We ran HSE06 hybrid DFT on BeZn2Se3 (P3m1) and found that its bulk modulus is 67 GPa.
We ran HSE06 hybrid DFT on yttrium at the lutetium position (site 3 of 4) in Lu4Sr3O9 (#146) (1 out of 8) and found that its calculated widest gap near the Fermi level is 5.016 eV and its calculated gap between filled and empty levels is 5.016 eV.
When the (11-20) facet of MoW2Ta3 (#156) (6.8-Å-thick slab) is calculated with rev-vdW-DF2, the work function is 5.07 eV.
When Ni3Ti2Si4 (#64) is calculated with WC, the density of states within about 0.4 eV of the Fermi level is 0.473 states/eV per atom.
We ran HSE06 hybrid DFT on the (010) surface of CoPTe (Pca21) (17.4 Å film) and found that its calculated band gap is 1.10 eV.
We ran r2SCAN meta-GGA on the (11-20) facet of HgLiCsF6 (#149) (8.2-Å-thick slab) (remark: doubtful: the cells may differ in a second way, such as a distortion that only some of them made, so their differences needn't come from the stated change) and found that its electron affinity is 7.53 eV.
We ran MACE-MPA-0+D3(BJ) (machine-learned potential) on Mg4TeSeCl4 (#12) and found that its bulk modulus is 24 GPa.
We ran DFT (PBEsol) on lithium at the copper position (site 3 of 3) in AlCu4Sr2Ge3 (#21) (1 out of 12) and found that its density of states within about 0.4 eV of the Fermi level is 0.423 states/eV per atom.
When HfSc4Y (#38) is calculated with DFT (PBEsol), the energy of formation is 0.03 eV per atom.
When MgSbSe3 (#148) is calculated with r2SCAN+rVV10, the onset of strong absorption (10 per μm) is 1.829 eV, the reflectance at 589 nm is 35.02 %, the refractive index at 589 nm is 3.600, the extinction coefficient at 589 nm is 1.001, the refractive index at 193 nm is 2.074 and the extinction coefficient at 193 nm is 1.994.
When the (11-20) facet of LaCa2N2 (#166) (3.7-Å-thick slab) is calculated with PET-OMAD-S (machine-learned potential), the surface energy is 0.53 J/m².
We ran DD-RSH-CAM on SnGe3Se8 (#5) and found that its calculated widest gap near the Fermi level is 2.976 eV and its calculated gap between filled and empty levels is 2.976 eV.
We ran MACE-MPA-0 (machine-learned potential) on MoMnFeAl (F-43m) and found that its energy of formation is -0.21 eV per atom.
We ran HSEsol on Zn2HgCdTe4 (#160) and found that its calculated widest gap near the Fermi level is 1.092 eV and its calculated gap between filled and empty levels is 1.092 eV.
We ran DFT (PBEsol) on the (11-20) surface of InGaAsSb (P3m1) (6.5 Å film) and found that its ionization potential is 5.05 eV.
We ran HSE12 on Bi3AgO4Br2 (#38) and found that its calculated smallest direct gap is 3.462 eV.